{"compound": "Sc4SbS2", "space_group": "P21/m", "system": "point defect Cl_S, 1 in 8", "method": "PBEsol", "mean density of states in a window of roughly ±0.4 eV centred on EF [states/eV per atom]": 0.591}
{"compound": "Cs4BiSbO5", "space_group": "Cm", "method": "r²SCAN", "theoretical band gap Eg [eV]": 3.13}
{"compound": "Fe3Pt4PdNi4", "space_group": "Pm", "system": "point defect v_Ni⁰ (next to 4 Fe, 4 Ni, 2 Pd and 2 Pt), 24-atom cell, from the pure elements", "method": "PBEsol", "E_form [eV]": 1.71}
{"compound": "SnZnGe2O6", "space_group": "C2/c", "method": "HSE06", "remark": "doubtful: it includes the strain energy of another functional's geometry", "formation energy [eV atom⁻¹]": -1.52}
{"compound": "WRh7", "space_group": "Fm-3m", "method": "HSEsol", "mean density of states in a window of roughly ±0.4 eV centred on EF [states/eV per atom]": 0.635}
{"compound": "Ti2Sn", "space_group": "Cmcm", "system": "point defect Ga_Sn, 1 in 12", "method": "r²SCAN", "unit-cell edge length a [angstrom]": 3.607, "b [angstrom]": 13.75, "lattice parameter c [angstrom]": 4.386, "⟨d⟩ from the doped site to its 10 NNs [angstrom]": 2.838, "relative variation of the volume per atom [%]": -0.921}
{"compound": "Ga7AlAs8", "space_group": "P3m1", "method": "r²SCAN", "theoretical max. energy gap near EF [eV]": 1.015, "theoretical highest occupied to lowest unoccupied eigenvalue gap [eV]": 1.015}
{"compound": "Zr2WSi2 (100) surface", "space_group": "P4/mbm", "system": "6.7 Å film", "method": "r²SCAN", "electron work function [eV]": 3.88}